{"formula": "bare Cu(100)", "case": "reaction Ru(tmm)(CO)3 → Ru(tmm)(CO)2* + CO* (Ru(tmm)(CO)3 = tricarbonyl(trimethylenemethane)ruthenium) at a full inhibitor layer of butanethiol (bound by BuSH → C4H9S* + ½ H2; 5.9 per nm²), less one molecule per cell,, 1.01 nm² cell", "xc": "r2SCAN+rVV10", "remark": "the reference layer relaxed to a lower form", "QTAIM charge of the reacting Cu atom at the transition state [e]": 0.11, "QTAIM charge of the reacting Ru atom at the transition state [e]": 0.84, "QTAIM charge of the reacting C atom at the transition state [e]": 1.19}